Computed values

According to r2SCAN+rVV10, C12H10N2S2 [P21] has a mean C Bader volume of 10.6 Å^3, a mean H Bader volume of 6.7 Å^3, a mean N Bader volume of 15.7 Å^3 and a mean S Bader volume of 25.5 Å^3.

At the r2SCAN+rVV10 level, K2Pu2HfTe6 [C2/m, monoclinic] shows a mean K Bader volume of 22.9 Å^3, a mean Pu Bader volume of 23.2 Å^3, a mean Hf Bader volume of 15.3 Å^3 and a mean Te Bader volume of 49.1 Å^3.

According to r²SCAN, BaAuGa2 [Cmcm, orthorhombic] has a mean Ba Bader volume of 28.3 Å^3, a mean Au Bader volume of 26.5 Å^3 and a mean Ga Bader volume of 22.2 Å^3.

At the r²SCAN level, HgPdF4 [P2_1/c, monoclinic] shows a mean Hg Bader volume of 17.8 Å^3, a mean Pd Bader volume of 14.7 Å^3 and a mean F Bader volume of 12.8 Å^3.